Computed values

| Crystal | Symmetry | Theory | Result |
|---|---|---|---|
| LaRuIn | C2/m | r2SCAN | resistivity times mean free path along worst axis 51.8 ×10⁻¹⁶ Ω m² |
| Lu2TiO5 | Pnma | r2SCAN | nearest neighbours (Ti–O) 1.77 Å; nearest neighbours (Lu–O) 2.23 Å |
| Eu2Pb | Pnma | r2SCAN | elastic constant (C44) 16.6 GPa; elastic constant (C55) 21.3 GPa; elastic constant (C66) 25.3 GPa |
| RbTl$_2$NbBr$_8$ | P2/m | r2SCAN+rVV10 | electrons per atom (filled shells, Br 4p) 5.3; band centre from the valence band top (filled shells, Br 4p) -2.39 eV |